When Hf1 S6 Tb3 [P2_1/m] is calculated with r2SCAN+rVV10, the largest principal plasma frequency is 1.81 eV and the ω_p,max/ω_p,mid is 1.5.